Calculated properties

At the r2SCAN+rVV10 level, Ba5Sb2OS in P4/mmm shows a Pugh ratio (K/G) of 1.70, a longitudinal elastic wave velocity (v_l) of 3.74 km s⁻¹, a transverse wave speed c_T of 2.14 km s⁻¹, an average sound velocity of 2.38 km s⁻¹, a θ_Debye of 215 K and a lower limit of lattice thermal conductivity of 0.41 W/(m K).